Calculated properties

DD-PBE0 gives PbTiAs2O8 (C2/m) (on the lattice of BaTiAs2O8) a photon energy at which the absorption coefficient reaches 10 μm⁻¹ of 5.371 eV, a reflectance R at λ = 589 nm of 9.879 %, a real part of the complex refractive index at 589 nm of 1.917, an optical constant k at λ = 589 nm of 0.000, a real part of the complex refractive index at 193 nm of 2.206 and an optical constant k at λ = 193 nm of 0.834.